Formula  Space group  Case  Theory  Electron work function [eV]
MgLaIr2Ge2(10-10) slab  P-3m1  11.2 Å slab  hybrid DFT (HSE06)  4.56